## Mo3 S1 Se7 Ti1 [Cm], P = 1 GPa
rev-vdW-DF2 results
mean atomic volume: 19.9 Å³ per atom

## C14H14NiO16 [P-1]
rVV10 results
enthalpy of formation: -0.80 eV atom⁻¹

## Mo1 S4 Sn1, nanosheet
HSEsol results
ionization energy: 6.02 eV

## L12 TiPt3 [Pm-3m], -3% uniaxial strain along [110]
WC results
Fermi-surface average of vF: 2.471 10⁵ m/s

## Se2 Sn1 [P63/mmc]
r2SCAN+rVV10 results
crystal density: 6.203 g/cm^3
mean nearest-neighbour (NN) spacing: 2.795 Å
unit-cell edge length a: 3.816 Å
lattice parameter c: 11.75 Å
minimum nearest-neighbour distance for Sn: 2.795 Å
observed: Se2 Sn1 (trigonal, P-3m1): density 6.01 g/cm³

## Al3 Nb4 [P6/mmm]
HSE06 results
enthalpy of formation: -0.37 eV atom⁻¹

## Cd2Hg4S3Se3 [Cm], -2.4% biaxial strain in the (100) plane
WC results
theoretical band-gap energy: 0.00 eV

## Mg1 O6 Sr2 U1 [Fm-3m]
PBEsol results
enthalpy of formation: -3.05 eV atom⁻¹

## Hg1 Mg4 Se2 Te3 [R3m], -1.6% [11-20] uniaxial strain
PBEsol results
directionally averaged hole effective mass (harmonic mean): 0.228 m0
strain-induced change in total energy: 0.964 meV per atom
axial stress under uniaxial loading (tensile positive): -0.626 GPa

## Mo4AuGeC2 [P-6m2]
PBEsol+DMFT results
largest screened d-shell local moment in the paramagnetic phase: 0.103 μB
maximum instantaneous local moment of a d shell: 1.755 μB
quasiparticle mass renormalisation: 1.101

## Cu1 Rb1 Se1 [P63/mmc]
PBEsol results
elastic stiffness constant C33: 52.07 GPa
elastic stiffness constant C44: 16.80 GPa
Poisson's ratio (Hill): 0.250
polycrystalline longitudinal sound velocity: 3.764 km/s
aggregate shear-wave velocity VS: 2.172 km/s
ΘD (elastic): 244.2 K

## Zn2SnGeAs4 [Fmm2]
PBEsol results
mean atomic volume: 23.7 Å³ per atom

## Be1 Cd3 Mg2 Se6 [P3m1]
r2SCAN results
directionally averaged hole effective mass (harmonic mean): 0.414 m0

## Hf1 Pd8 [I4/mmm], +2% [001] uniaxial strain
r2SCAN results
⟨ε⊥⟩: -0.800 %

## Li3 Pd2 Pt1 Sc3 Si3 [Imm2]
r2SCAN results
enthalpy of formation: -0.86 eV atom⁻¹

## Pb8 S1 Se7 [P-6m2]
MS1 results
remark: doubtful: it includes the strain energy of another functional's geometry
enthalpy of formation: -0.41 eV atom⁻¹

## Ba2 Mn1 O2 S1 Se1 Zn1 [P3m1]
MACE-MPA-0 (machine-learned potential) results
lowest zone-centre optic mode frequency (negative when imaginary): 28.91 cm^-1

## Mn3 Si4 [I4/mmm], ferromagnetic configuration
WC results
remark: doubtful: it includes the strain energy of another functional's geometry
enthalpy of formation: -0.45 eV atom⁻¹

## CoGe2 [C2/m]
PBEsol results
theoretical band-gap energy: 0.00 eV
observed: CoGe2 (phase not stated): band gap 0 eV (metallic, no gap)

## Ga3N2As [R3], at 3 GPa
r2SCAN results
(V − V0)/V0: -2.348 %

## Ca2 Cr1 F10 V1 [P-1], P = 6 GPa
HSE06 results
maximum spin magnetic moment on a single atom: 2.857 μB

## Hg2 S1 Te3 Zn2 [R3m]
LDA results
theoretical band-gap energy: 0.00 eV

## dolomite-type CdMgC2O6
HSE06 results
theoretical band-gap energy: 5.71 eV

## Nb2Se [P4/nmm], -1% biaxial strain in the (001) plane
r2SCAN+rVV10 results
average DOS within approximately ±0.2 eV of the Fermi level: 0.628 states/eV per atom

## Zr2Ga3 [Cmcm]
LDA results
remark: doubtful: it includes the strain energy of another functional's geometry
enthalpy of formation: -0.62 eV atom⁻¹

## Bi1 Rh1 Se1 [P213], biaxial ε∥ = +3%, (111) plane
HSE06 results
unit-cell edge length a: 6.371 Å
crystal density: 10.06 g/cm^3
mean nearest-neighbour (NN) spacing: 2.603 Å
d_min(Se–first shell): 2.542 Å
first-shell Se bond distance (max.): 2.762 Å
lattice strain Δd/d0 of the (111) planes: -2.350 %
observed: unstrained Bi1 Rh1 Se1 (pyrite type, P213): a = 6.283 Å (298 K, ordered), density 10.47 g/cm³ (298 K, ordered, X-ray density)

## orthorhombic BaSi2, P = 8 GPa
sX-LDA results
theoretical band-gap energy: 0.66 eV
observed: BaSi2 (Pnma) at ambient pressure: band gap 1.3 eV

## Au2 Ge1 Se3 [P31m]
PET-MAD-S 1.6 (machine-learned potential) results
total-energy difference E − E_Cc: 160.2 meV per atom

## Al1 Ga1 In2 P3 Sb1 [Pm], (001)-plane biaxial strain: +1.6%, cell clamped out of plane
TASK results
theoretical minimum vertical band gap: 1.301 eV

## Nb8Pb [I4/mmm]
PBEsol results
remark: without LO-TO splitting
maximum zone-center phonon frequency (no LO-TO splitting): 229 cm^-1

## Co1 Ni5 S8 [F-43m], +0.8% [110] uniaxial strain
PBEsol results
mean atomic volume: 14.3 Å³ per atom

## Ga2 Ir3 Sr1 [P6/mmm]
RPA@r2SCAN results
enthalpy of formation: -0.50 eV atom⁻¹